Task: estimate the DFT (PBEsol) result for Ta$_5$Hg [P4/mmm, tetragonal].
Answer: ΔE$_f$ 0.2 eV per atom

Q: What does DFT (r2SCAN) give for RbCsAg3AuP2 [Cm]?
A: The ΔE$_f$ is -0.3 eV per atom.

Q: What does DFT (PBEsol) give for GaAl$_2$P$_3$ [Imm2, orthorhombic]?
A: The ΔE$_f$ is -0.5 eV per atom.

Q: What does PET-OMat-S+D3(BJ) (machine-learned potential) give for BaSe3 [C2/m]?
A: The ΔE$_f$ is -1.1 eV per atom.

Q: What does MACE-MPA-0 (machine-learned potential) give for Ni$_3$Pb [P6$_3$/mmc, hexagonal]?
A: The ΔE$_f$ is 0.1 eV per atom.

Q: What does rev-vdW-DF2 give for Ag2Bi2O2SSe [P4mm] (remark: doubtful: it includes the strain energy of another functional's geometry)?
A: The ΔE$_f$ is -0.8 eV per atom.

Q: What does DFT (r2SCAN) give for InAl$_4$P$_3$As$_2$ [R3m, rhombohedral]?
A: The ΔE$_f$ is -0.6 eV per atom.

Q: What does hybrid DFT (HSE06) give for Ba$_2$Bi$_2$O$_5$ [P2$_1$/c, monoclinic]?
A: The ΔE$_f$ is -1.9 eV per atom.

Task: estimate the DFT (r2SCAN) result for Mo$_2$SnPbO$_8$ [P2$_1$, monoclinic].
Answer: ΔE$_f$ -1.9 eV per atom

Task: estimate the RPA@r²SCAN result for LiHfPtAl [F$\bar{4}$3m, cubic].
Answer: ΔE$_f$ -0.9 eV per atom

Task: estimate the DFT (LDA) result for AgCuHgPbSe4 [I-4] (remark: doubtful: it includes the strain energy of another functional's geometry).
Answer: ΔE$_f$ -0.1 eV per atom

Task: estimate the DFT (PBEsol) result for CsRbS [P4$_2$/mmc, tetragonal].
Answer: ΔE$_f$ -1.0 eV per atom

Q: What does LAK give for Ta2GaC [R-3m]?
A: The ΔE$_f$ is -0.4 eV per atom.

Task: estimate the DFT (r2SCAN) result for MgCN$_2$ [P6$_3$/mmc, hexagonal].
Answer: ΔE$_f$ -0.8 eV per atom
As measured, MgCN2 (R-3m) has a formation enthalpy of -60.3 kcal/mol, or -0.654 eV/atom (298 K).

Task: estimate the optB88-vdW result for Ru$_2$Rh$_2$Co [Immm, orthorhombic] (remark: doubtful: it includes the strain energy of another functional's geometry).
Answer: ΔE$_f$ 0.1 eV per atom

Q: What does hybrid DFT (HSE06) give for Cd$_3$HgSSe$_3$ [Amm2, orthorhombic]?
A: The ΔE$_f$ is -0.6 eV per atom.